| crystal | space group | system | theory | remark | result |
|---|---|---|---|---|---|
| ZB GaAs | - | Er replacing Ga, μ_i = μ_i(pure element) for every species | DFT-HSE06 | the guest's 4f shell is frozen; not checked against measurements | E_form (E_F at midgap) -0.21 eV; stable charge state q at midgap E_F 0.00 e; defect formation energy at the valence band maximum (q = 0) -0.21 eV |
| zinc-blende GeSi | F-43m | interstitial Ru, with the pure elements as reservoirs | r2SCAN with HSE06 band edges | a lower state may be missing; not checked against measurements | E_form (E_F at midgap) 1.99 eV; stable charge state q at midgap E_F 0.00 e |
| WO₃ | P2₁/c, No. 14 | interstitial H atom, μ_i = μ_i(pure element) for every species | DFT-HSE06 | a lower state may be missing; not checked against measurements | E_form (E_F at midgap) -1.72 eV; stable charge state q at midgap E_F 1 e; defect formation energy at the valence band maximum (q = +1) -3.27 eV; defect formation energy at the valence band maximum (q = 0) -0.33 eV |
| beta-Si3N4 | P63/m | interstitial K, with the pure elements as reservoirs | r2SCAN with HSE06 band edges | a lower state may be missing; not checked against measurements | E_form (E_F at midgap) 1.44 eV; stable charge state q at midgap E_F 1 e |
| wurtzite ZnO | P63mc | interstitial Mg, with the pure elements as reservoirs | rev-vdW-DF2 with HSE06 band edges | a lower state may be missing; not checked against measurements | E_form (E_F at midgap) -1.79 eV; stable charge state q at midgap E_F 2 e |
| zinc-blende InP | F-43m | Ir on In's site, in the growth that favours it most, with chemical potentials relative to the elements of -1.09 eV for Ir and -0.02 eV for In | r2SCAN+rVV10 with HSE06 band edges | not checked against measurements | E_form (E_F at midgap) 3.08 eV |
| 2H-WSe2 | P63/mmc | Hf on W's site, with the pure elements as reservoirs | DFT-HSE06 | a hybrid suits this metal reservoir poorly; not checked against measurements | E_form (E_F at midgap) -1.43 eV; stable charge state q at midgap E_F -1 e; defect formation energy at the valence band maximum (q = -1) -0.68 eV; defect formation energy at the valence band maximum (q = -2) 0.09 eV |
| HfZrO4 | Cmmm | B on O's site, on the 4j site with 2 Hf + 1 Zr neighbours at a mean 2.10 Å, with the pure elements as reservoirs | rev-vdW-DF2 with HSE06 band edges | an unsure finite-size correction; not checked against measurements | E_form (E_F at midgap) 4.71 eV; stable charge state q at midgap E_F 5 e |
| GeAsSe | Pnna, No. 52 | interstitial Co atom, μ_i = μ_i(pure element) for every species | DFT-HSE06 | a lower state may be missing; a hybrid suits this metal reservoir poorly; not checked against measurements | E_form (E_F at midgap) 0.32 eV; stable charge state q at midgap E_F 1 e; defect formation energy at the valence band maximum (q = +2) -1.70 eV; defect formation energy at the valence band maximum (q = +1) -0.84 eV; defect formation energy at the valence band maximum (q = -1) 3.13 eV |
| In3AlAs4 | P-43m | C on In's site, an ordered alloy, with the pure elements as reservoirs | r2SCAN+rVV10 with HSE06 band edges | not checked against measurements | E_form (E_F at midgap) 4.89 eV; stable charge state q at midgap E_F 1 e |
| 4H-SiC | P63mc | Cu on C's site, on the 2a site with 4 Si neighbours at a mean 1.89 Å, with the pure elements as reservoirs | rev-vdW-DF2 with HSE06 band edges | not checked against measurements | E_form (E_F at midgap) 6.17 eV; stable charge state q at midgap E_F 1 e |
| rhombohedral BaTiO₃ | - | interstitial K atom, μ_i = μ_i(pure element) for every species | DFT-HSE06 | a lower state may be missing; not checked against measurements | E_form (E_F at midgap) 5.17 eV; stable charge state q at midgap E_F 1 e; defect formation energy at the valence band maximum (q = +1) 3.03 eV |
| hexagonal La₂O₃ | P3̄m1, No. 164 | interstitial Na atom, μ_i = μ_i(pure element) for every species | DFT-HSE06 | a lower state may be missing; not checked against measurements | E_form (E_F at midgap) 0.82 eV; stable charge state q at midgap E_F 1 e; defect formation energy at the valence band maximum (q = +1) -1.82 eV |
| wurtzite AlN | P6₃mc, No. 186 | interstitial Li atom, μ_i = μ_i(pure element) for every species | r2SCAN with HSE06 band edges | a lower state may be missing; not checked against measurements | E_form (E_F at midgap) 1.33 eV; stable charge state q at midgap E_F 1 e |
| m-HfO₂ | - | interstitial Ag atom, μ_i = μ_i(pure element) for every species | rev-vdW-DF2 with HSE06 band edges | a lower state may be missing; not checked against measurements | E_form (E_F at midgap) 4.37 eV; stable charge state q at midgap E_F 1 e |
| ordered Ga₀.₁₂₅Al₀.₈₇₅N | Cm, No. 8 | B replacing Ga, ordered alloy, elemental reference states for all atomic chemical potentials | rev-vdW-DF2 with HSE06 band edges | not checked against measurements | E_form (E_F at midgap) 0.12 eV; stable charge state q at midgap E_F 0.00 e |
| h-BN | P6₃/mmc, No. 194 | S replacing N, μ_i = μ_i(pure element) for every species | rev-vdW-DF2 with HSE06 band edges | not converged with the cell's size; not checked against measurements | E_form (E_F at midgap) 4.76 eV; stable charge state q at midgap E_F 1 e |
| YAG (Y3Al5O12) | Ia-3d | Mo on Y's site, with the pure elements as reservoirs | DFT-HSE06 | a hybrid suits this metal reservoir poorly; not checked against measurements | E_form (E_F at midgap) 6.43 eV; stable charge state q at midgap E_F 1 e; defect formation energy at the valence band maximum (q = +3) 0.69 eV; defect formation energy at the valence band maximum (q = +2) 1.27 eV; defect formation energy at the valence band maximum (q = +1) 3.28 eV; defect formation energy at the valence band maximum (q = 0) 7.10 eV |
| rutile SnO₂ | - | Gd replacing Sn, μ_i = μ_i(pure element) for every species | rev-vdW-DF2 with HSE06 band edges | the guest's 4f shell is frozen; not checked against measurements | E_form (E_F at midgap) -1.84 eV; stable charge state q at midgap E_F -1 e |
| α-Al2O3 | R-3c | interstitial P, with the pure elements as reservoirs | DFT-HSE06 | a lower state may be missing; not converged with the cell's size; not checked against measurements | E_form (E_F at midgap) 7.37 eV; stable charge state q at midgap E_F 3 e; defect formation energy at the valence band maximum (q = +4) -6.90 eV; defect formation energy at the valence band maximum (q = +3) -4.79 eV; defect formation energy at the valence band maximum (q = +1) 4.64 eV; defect formation energy at the valence band maximum (q = -1) 15.76 eV |
| wurtzite BeO | - | As replacing O, μ_i = μ_i(pure element) for every species | DFT-HSE06 | not checked against measurements | E_form (E_F at midgap) 12.31 eV; stable charge state q at midgap E_F -1 e; defect formation energy at the valence band maximum (q = +3) 3.75 eV; defect formation energy at the valence band maximum (q = +2) 5.94 eV; defect formation energy at the valence band maximum (q = +1) 8.83 eV; defect formation energy at the valence band maximum (q = 0) 12.46 eV |
| 1T-HfS₂ | P3̄m1, No. 164 | Ta replacing Hf, μ_i = μ_i(pure element) for every species | r2SCAN+rVV10 with HSE06 band edges | not checked against measurements | E_form (E_F at midgap) 1.93 eV; stable charge state q at midgap E_F 1 e |
| tetragonal PbTiO₃ | - | In replacing Pb, μ_i = μ_i(pure element) for every species | DFT-HSE06 | not checked against measurements | E_form (E_F at midgap) 0.35 eV; stable charge state q at midgap E_F 1 e; defect formation energy at the valence band maximum (q = +1) -1.23 eV; defect formation energy at the valence band maximum (q = -1) 2.87 eV |
| zincblende ZnTe | - | Sb replacing Zn, μ_i = μ_i(pure element) for every species | r2SCAN+rVV10 with HSE06 band edges | not checked against measurements | E_form (E_F at midgap) 2.77 eV; stable charge state q at midgap E_F 1 e |